Calculated properties

Task: estimate the DFT-LDA result for rutile TiO2 with 2 Te for Ti in 8 formula units (one quasi-random cell, stress-free, space group Cm, the ideal rutile cell's axes a ≤ b, single domain at 0 K and fixed strain) (remark: the same calculation in r2SCAN+rVV10 missed its lab check; the cell is polar, so this may be a frozen ferroelectric's response; undoped rutile TiO2 comes out much too soft).
Answer: permittivity between fields of ±1 MV/cm (along b) 153, polarization induced by 1 MV/cm (along b, in the stiffer sense) 12.65 μC/cm², energy density stored at 1 MV/cm (along b, in the stiffer sense) 6.12 J/cm³, polarization induced by 1 MV/cm (along b, in the softer sense) 14.33 μC/cm² and energy density stored at 1 MV/cm (along b, in the softer sense) 7.34 J/cm³